DFT results

* C8H18Cd2Cl4N2O6 (space group P21/c): r2SCAN+rVV10 me* 1.10 m₀